Calculated properties

Formula, Space group, System, Method, Remark, Result
Cu3Al, Pmmn, "Cu lattice sites left vacant at random, 6.2 per 100 lattice sites, or 8% of the Cu sites", DFT (PBEsol), "a cell changed shape, which a film might not allow", shortest distance from Al to the nearest Al 3.32 Å; shortest distance from Al to the nearest Cu 2.41 Å; shortest distance from Cu to the nearest Cu 2.41 Å
RuAl (ruthenium monoaluminide), Pm-3m, "Ru randomly substituted for Al, 11.8 per 100 lattice sites, or 24% of the Al sites", DFT (PBEsol), -, shortest distance from Al to the nearest Al 2.81 Å; shortest distance from Al to the nearest Ru 2.46 Å; shortest distance from Ru to the nearest Ru 2.46 Å
Ta (elemental tantalum), Im-3m, "Al randomly substituted for Ta, 6.0 per 100 lattice sites", DFT (PBEsol), -, shortest distance from Al to the nearest Al 2.84 Å; shortest distance from Al to the nearest Ta 2.76 Å; shortest distance from Ta to the nearest Ta 2.75 Å
Mo3Al, Pm-3n, "site-exchange disorder, long-range order parameter 0.89, where 1 is ordered and 0 random", DFT (PBEsol), -, shortest distance from Al to the nearest Al 2.71 Å; shortest distance from Al to the nearest Mo 2.46 Å; shortest distance from Mo to the nearest Mo 2.34 Å